First-principles data

We ran r2SCAN on MnAu6Al2 (No. 12) and found that its Mn spin moment magnitude (with SOC) is 4.16 μB.
When YIr4Ge6 (No. 121) is calculated with r2SCAN, the real dielectric function ε1(633 nm) is 17 and the imaginary permittivity ε″ at 633 nm is 11.
We ran r2SCAN on NbV5Mo4 (No. 123) and found that its real dielectric function ε1(633 nm) is -0.69 and its imaginary permittivity ε″ at 633 nm is 29.
We ran r2SCAN on Sr4CaB3N6 (No. 229) and found that its enthalpy of formation is -1.2 eV/atom.
When Co2NbIn (Fm-3m) is calculated with r2SCAN, the interband ε2 at 0.5 eV is 11, the interband ε2 at 0.75 eV is 13, the interband ε2 at 1 eV is 13, the interband ε2 at 1.25 eV is 11, the interband ε2 at 1.5 eV is 11 and the interband ε2 at 2 eV is 44.
We ran r2SCAN on La6Ga2Ge (No. 71) and found that its enthalpy of formation is -0.5 eV/atom.
We ran r2SCAN on MgTi4GaC2 (P-6m2) and found that its reflectance trough wavelength is 430 nm and its reflectance at the dip is 39 %.
When Sc4Pt5 (No. 193) is calculated with r2SCAN, the hyperbolic bandwidth is 0.00 eV and the avg. Im ε_inter for λ from 800 to 2500 nm is 44.
When CuAuAl (C2/m) is calculated with r2SCAN, the dNN(Au–Al) is 2.55 Å and the minimum Cu–Cu interatomic distance is 2.55 Å.
We ran r2SCAN on BiNiTe (No. 31) and found that its electronic density of states N(EF) with SO coupling is 0.60 per eV per atom.
When the 121Sb nuclear gamma resonance (NGR) spectrum of NiSbSe (No. 198) is calculated with r2SCAN, the isomer shift at Sb nuclei (InSb standard) is -2.34 mm/s, the electric quadrupole interaction parameter eQV_zz for antimony is -13.18 mm/s, the principal EFG component Vzz at the Sb site is 30.1 ×10²¹ V/m² and the (Vxx − Vyy)/Vzz at the Sb site is 0.00.
When Sc8CoZn3 (No. 186) is calculated with r2SCAN, the density of electronic states at εF is 0.92 per eV per atom.
We ran r2SCAN on Bi2Cu(SeO3)4 (No. 14) and found that its bandgap pressure coefficient αP is 12.4 meV/GPa, its calculated slope of Eg versus the natural logarithm of volume is -0.42 eV, its calculated volume deformation potential of the minimum direct band gap is -0.86 eV, its d(log moment)/d(log volume) is 0.11 and its bulk modulus under hydrostatic loading is 33.9 GPa.
When ErNi4P2 (No. 136) is calculated with r2SCAN, the bulk modulus K is 187 GPa.
We ran r2SCAN on Mg3HfZr12 (No. 123) and found that its interband ε2 at 0.5 eV is 87, its interband ε2 at 0.75 eV is 76, its interband ε2 at 1 eV is 55, its interband ε2 at 1.25 eV is 42, its interband ε2 at 1.5 eV is 30 and its interband ε2 at 2 eV is 21.
When RbCe2CuS4 (No. 63) is calculated with r²SCAN+rVV10, the hull distance is 0.0 meV/atom, the cohesive energy is 5.15 eV/atom and the calculated density is 4.56 g/cm^3.